DFT results

Compound	Space group	Case	Method	Remark	Result
Si(100)-(2×1) passivated with one Cl per dimer atom, in which 1.7 Cl/nm² have been swapped for F	-	reaction Cl(surface) + HF(g) → F(surface) + HCl(g), 1.18 nm² surface cell	(RPA+rSE)@PBEsol//r2SCAN+rVV10	r2SCAN+rVV10 missed its lab check on metals	average reaction energy from zero to this coverage -0.24 eV
amorphous InGaZnO$_{4}$ generated with a cooling rate of 3 K/ps	-	O vacancy holding one H (charge 0; as H on metal; the missing O was bonded to 1 In, 1 Ga and 2 Zn; nearest metals Ga at 1.8 Å, Zn at 2.1 Å, In at 2.4 Å, Zn at 2.5 Å and Ga at 3.5 Å)	r2SCAN	not checked against measurements; a learned potential made the glass; it may ionize in a larger cell; this form is never the stable one in HSE06	In, Ga and H hyperfine-induced ESR width (SD of the full spectrum about its centre) 66.9 mT; residual In, Ga and H hyperfine-induced ESR width without the dominant nucleus (SD of the full spectrum about its centre) 22.4 mT; spin-density participation ratio normalised to a cell of about 170 atoms 0.042
the gas-phase dissociation TiMeCl3⁻ → TiCl3⁻ + CH3	-	-	ωB97M-V//ωB97X-D3(BJ)	not checked against measurements; unsure, as CCSD(T) disagrees	ΔE$_{diss}$(0 K) 2.39 eV
adsorbate-free Ta(110)	-	surface Ta atom (bonded to H and 10 Ta; level with the adsorbate-free surface's top heavy atom; one of 2 alike) beside reacted MeOH (split into CH3O (on Ta) and H (on Ta)), at a coverage of 0.81/nm²	r2SCAN on r2SCAN+rVV10 geometries	other products may be lower	ground-state Bader charge of Ta 0.07 e; Bader charge of Ta with the core hole (hole charge included) -0.63 e
wurtzite AlN with Y on 16.7% of the cation sites	-	(0001) film at +2% biaxial strain, one quasi-random Al40Y8N48 cell, uniform polarization reversal through the layered hexagonal structure	LDA	the same calculation in r2SCAN+rVV10 missed its lab check; real films switch at far lower fields	forward-switching intrinsic E$_{c}$, from the steepest gradient of the energy–polarization path 23.2 MV/cm; intrinsic switching field from the maximum slope of the energy path, backward 23.3 MV/cm
gas-phase dissociative electron attachment e⁻ + CoMe(CO)3 → Co(CO)3⁻ + CH3	-	-	PBE0-D3(BJ)//ωB97X-D3(BJ)	not checked against measurements; the double hybrid and the other functionals disagree; a ground state's spin is unsure	thermodynamic energy threshold E$_{thr}$ at 0 K 0.03 eV
dissociation of adsorbed Mo(C$_{6}$H$_{6}$) into adsorbed Mo and adsorbed C$_{6}$H$_{6}$ on the Si-terminated (112) surface of tetragonal MoSi$_{2}$	-	-	optB88-vdW//rev-vdW-DF2	the same calculation in rev-vdW-DF2 missed its lab check; only an estimate, as no saddle converged	barrier height from the adsorbed reactant to the transition state 1.90 eV
Ge4Se3S	P-1	C on Ge's site, an ordered alloy, on the 2i site with 3 Se neighbours at a mean 2.55 Å	HSE06	-	(+/0) charge transition level above the VBM 0.66 eV; (+/0) charge transition level below the CBM 0.81 eV
Ta2Si	I4/mcm	interstitial Ta, in an open site, not as a dumbbell, lowest such form found	r2SCAN + dilute-defect thermodynamics	not checked against measurements	effective defect formation energy E$_{f}$,eff from the local Arrhenius slope of concentration at 300 °C, stoichiometric compound 8.18 eV; Arrhenius formation energy at 300 °C in Si-rich material (0.2 at.% excess Si) 9.09 eV; Arrhenius formation energy at 300 °C in Ta-rich material (0.2 at.% excess Ta) 6.97 eV
RuH adsorbed on Ru/Si-terminated CsCl-type RuSi(110)	-	-	rev-vdW-DF2	-	net charge of the adsorbed species by Bader analysis -0.78 e; ΔΦ (after minus before adsorption) at one adsorbate per 0.97 nm² -0.31 eV; wavenumber of the stiffest harmonic adsorbate mode 1369 cm^-1
nitrided SiO$_{2}$ film on the Si(110) substrate	-	Si atom (bonded to 4 O at 1.59 to 1.62 Å; 6.0 Å into the amorphous SiO2 from the interface) in a stack	r2SCAN ΔSCF on HSE06 geometries	atoms' shifts narrowly missed their lab check; one small model of the interface; the frozen core made Si's shifts 12% too large in test molecules; includes this model's interface dipole	Si 2p core-level shift with respect to the mean binding energy in the silicon interior 3.96 eV
tetragonal rutile SnO$_{2}$	-	substitutional Mn impurity at the Sn site	DD-RSH-CAM	less sure for a partly filled d or f shell; the carriers may be the host's own; a charge may not be stable; the host's gap may be too wide; this method missed its lab check	(2+/+) charge transition level above the VBM 0.89 eV; (2+/+) charge transition level below the CBM 3.25 eV; (+/0) charge transition level above the VBM 1.52 eV; (+/0) charge transition level below the CBM 2.62 eV
the gas-phase reaction TaEt5 + HF → TaEt4F + C2H6	-	-	r2SCAN-D4//PBE0-D3(BJ)	not checked against measurements; the reactants first form a complex; the barrier from the reactants' complex may be much higher	enthalpy of activation at 298 K (one step, relative to separated reactants) -19.7 kJ/mol
monoclinic HfO$_{2}$	P2$_{1}$/c, no. 14	interstitial Ru	HSE06	a lower state may be missing; this method missed its lab check on levels	zero-phonon line (ZPL) for electron capture at q = +2 3.01 eV; relaxation energy E$_{rel}$ (electron capture, initial charge +2) 2.21 eV; average phonon energy ⟨ħω⟩ for electron trapping at a defect of charge +2 46 meV; classical electron capture barrier for charge state +2 0.07 eV
oxygen vacancy with incorporated sulfur near the interface between amorphous HfO$_{2}$ and the amorphous InGa$_{3}$Zn$_{2}$O$_{8}$ beneath it	-	0.7 angstroms inside the InGa$_{3}$Zn$_{2}$O$_{8}$ (amorphous) from interface 1	HISS	one site in one model; shallow levels aren't counted; includes a wider rearrangement of the stack	most stable defect charge state with the Fermi energy at the amorphous InGa$_{3}$Zn$_{2}$O$_{8}$ valence-band edge 4 e; stable charge state at the CBM of amorphous InGa$_{3}$Zn$_{2}$O$_{8}$ 0.00 e
wurtzite AlN with Zn on 8.33% of the cation sites and Zr on 8.33% of the cation sites	-	(0001) film at -3% biaxial strain, one quasi-random Al40Zn4Zr4N48 cell	PBEsol	the same calculation in r2SCAN+rVV10 missed its lab check	high-frequency dielectric constant perpendicular to the c axis 5.10; ε$_{∞}$,∥ 5.49
overlayer of (CH$_{3}$)$_{3}$CN on Si-terminated Mo$_{5}$Si$_{3}$(110)	-	surface cell area 1.68 nm²	rev-vdW-DF2	the surface itself rearranges; at best metastable in rev-vdW-DF2; a forced packing, past saturation	work function at a coverage of 5.4 per nm² 3.61 eV; Bader net charge per adsorbed species (mean) at 5.4/nm² -1.27 e
reaction CH$_{3}$C(CH$_{2}$)CHC(CH$_{2}$)CH$_{2}$* + O* → CH$_{3}$C(CH)CHC(CH$_{2}$)CH$_{2}$* + OH* on the Ru(10$\bar{1}$5) surface	-	-	r2SCAN+rVV10//rev-vdW-DF2	the same calculation in rev-vdW-DF2 missed its lab check	activation energy relative to the separately adsorbed reactants 2.25 eV
the reaction Mo(N(CH3)2)4* + H* → Mo(N(CH3)2)3* + HN(CH3)2* on Mo(110) precovered with 4.6 H per nm²	-	1.75 nm² cell	rev-vdW-DF2	this method missed its lab check on clean surfaces' barriers; the clean surface's cell may differ in width	ΔE$_{TS}$ relative to the clean surface (gas-phase reference for both) 0.05 eV
a-In-Zn-O (cation ratio In:Zn = 5:1)	-	metal with the most spin at an O vacancy (charge +1)	LAK on r2SCAN geometries	not checked against measurements; a learned potential made the glass; the isotropic part lacks core polarization; such forms are almost never the stable ones; most sites may ionize in a larger cell	isotropic ¹¹⁵In hyperfine coupling (mean over 10 sites where that is In) 2946 MHz; ¹¹⁵In isotropic hyperfine parameter a$_{iso}$ (lower end of the range over 10 sites where that metal is In) 1298 MHz; isotropic hyperfine coupling constant (hfcc) of indium-115, maximum for the 10 sites in which that atom is indium 4254 MHz; scatter (1σ) of the isotropic ¹¹⁵In hyperfine coupling (over 10 sites where that is In) 990 MHz
amorphous Ga-Zn oxide (Ga:Zn = 5:1)	-	Ga atom (neighbours O at 1.88, 1.89, 1.92, 2.02 and 2.30 Å; H at 1.90 Å; nearest metal Zn at 2.84 Å; 1.9 Å from the defect) at an O vacancy holding one H (charge 0; as H on metal; the missing O was bonded to 3 Ga; nearest metals Ga at 1.8 Å, Ga at 2.0 Å, Ga at 2.1 Å, Ga at 3.2 Å and Ga at 3.4 Å)	r2SCAN	a learned potential made the glass; it may ionize in a larger cell; this form is never the stable one in HSE06	s-orbital spin population in the atom's PAW sphere 0.005 electrons; on-site p spin magnetisation within the PAW radius 0.006 electrons; spin-up minus spin-down d occupation in the atom's PAW sphere 0.001 electrons
a-In-Ga-O (cation ratio In:Ga = 1:1)	-	Ga atom (bonded to 5 O at 1.82 to 2.31 Å), sample 2, generated by quenching, no defect introduced	r2SCAN	such values missed their lab check; a learned potential made the glass	quadrupole interaction constant C_Q of the ⁷¹Ga nucleus -24.5 MHz; electric field gradient asymmetry parameter 0.41
β-Ga$_{2}$O$_{3}$	C2/m, no. 12	substitutional B impurity at the Ga site, Wyckoff letter i, multiplicity 4, bonded to 4 O, mean bond length 1.85 Å	HSE06	-	d$_{NN}$(B–O) at q = +2 1.41 Å; off-center distance of the B dopant, charge state +2 0.41 Å; d$_{NN}$(B–O) at q = +1 1.40 Å; off-center distance of the B dopant, charge state +1 0.57 Å; d$_{NN}$(B–O) at q = 0 1.39 Å; off-center distance of the B dopant, charge state 0 0.55 Å
Si2N2O	Cmc21	O on N's site next to a vacancy of Si, charge 0, spin 1/2, about C1 symmetry, nucleus: N with 1 N at 1.39 Å and 2 Si at 1.85 to 1.93 Å, with the most spin	r2SCAN on HSE06 geometries	in a test radical the isotropic part was over 25% off the all-electron value	¹⁴N Fermi contact hyperfine constant 39.7 MHz; dipolar hyperfine coupling T of ¹⁴N (A∥ = A$_{iso}$ + 2T) 29.1 MHz
CH$_{2}$C(O)CHCC* → CCCHCO* + CH$_{2}$* on Co(0001)	-	-	optB88-vdW//rev-vdW-DF2	the same calculation in rev-vdW-DF2 missed its lab check	barrier height from the adsorbed reactant to the transition state 0.73 eV
water-induced Ga–P bond scission in aqueous Ga(OH)$_{2}$(H$_{2}$O)-PH$_{2}$ (a molecular model of GaP)	-	no further explicit waters, etchant at 1 mol/L, hydrolysis	DLPNO-CCSD(T)/CBS//B3LYP-D4 plus ωB97M-V/SMD solvation	this method missed its lab check; the change with temperature is unreliable; the metal has fewer neighbors than in many solids, so may react far more easily than its film; the metal may hold too few waters; ωB97M-V's barriers on metals are below measured ones	decadic logarithm of the Eyring–Polanyi rate per bond in s⁻¹ at 80 °C in neat water -1.7; decadic logarithm of the Eyring–Polanyi rate per bond in s⁻¹ at 160 °C in neat water 0.1
amorphous Al$_{2}$O$_{3}$ with 7.2 OH groups/nm²	-	Si atom (bonded to C and 3 Cl, and to O of the surface) of intact adsorbed SiMeCl3, at a coverage of 0.90/nm²	r2SCAN on r2SCAN+rVV10 geometries	one small patch, and a learned potential made the glass; the surface is metastable, as it has a lower form; at best metastable, as a reacted form is lower; a bond of the surface opens	ground-state Bader charge of Si 2.88 e; Bader charge of Si with the core hole (hole charge included) 2.15 e; adsorbate's uptake of Bader electrons in response to core ionisation (overstates the charge transfer) 0.22
neutral H loss channel in DEA to gaseous NH$_{2}$Br leaving NHBr⁻ as a loosely bound complex	-	-	PBE0-D3(BJ)//ωB97X-D3(BJ)	not checked against measurements	thermodynamic energy threshold E$_{thr}$ at 0 K 2.29 eV
bare W(110)	-	reaction HfCp(NMe2)3 → C11H22HfN3* + H* (by C-H scission; HfCp(NMe2)3 = (cyclopentadienyl)tris(dimethylamido)hafnium) at a full inhibitor layer of ethanethiol (bound by EtSH → C2H5S* + ½ H2; 6.1 per nm²), less one molecule per cell,, 1.48 nm² cell, gas at 10 Pa	transition-state theory on optB88-vdW//r2SCAN+rVV10	not checked against measurements; a product has no bond to the surface, and might desorb; assumes that the H is carried off; with estimated vibrations	log10(net TOF / s⁻¹) at 150 °C, without competing reactions -8.6; log10(net TOF / s⁻¹) at 250 °C, without competing reactions -8.3; log10(net TOF / s⁻¹) at 350 °C, without competing reactions -8.1
the gas-phase reaction Cr(C2H4)(CO)5 → Cr(C2H4)(CO)4 + CO	-	-	a collision-limit estimate on ωB97M(2)//PBE0-D3(BJ)	not checked against measurements	upper bound on log10(k∞/s⁻¹) at 200 °C 1.4; upper bound on log10(k∞/s⁻¹) at 300 °C 4.4; upper bound on log10(k∞/s⁻¹) at 400 °C 6.4
adsorbate-free Cu(111)	-	surface Cu atom (bonded to 9 Cu, and to O of the adsorbate; 0.1 Å above the adsorbate-free surface's top heavy atom) beside intact adsorbed EtCOOH, at a coverage of 1.14/nm²	RPBE ΔSCF on r2SCAN+rVV10 geometries	its lab check passed, but had no case like this	Cu 2p3/2 XPS peak position on a Fermi-referenced binding-energy scale calibrated with one measured line 932.47 eV; E$_{B}$(Cu 2p3/2) − E$_{B}$(substrate Cu 2p3/2) -0.34 eV
a-In-Zn-O (cation ratio In:Zn = 1:1)	-	O atom (bonded to 4 In; 2.87 Å from the defect) at an O vacancy holding one H (charge +1; as H on metal; the missing O was bonded to 4 In; nearest metals In at 2.1 Å, In at 2.1 Å, In at 2.4 Å, In at 2.5 Å and In at 3.6 Å)	LAK on r2SCAN geometries	such values missed their lab check; a learned potential made the glass	¹⁷O NMR quadrupolar coupling parameter C_Q 3.13 MHz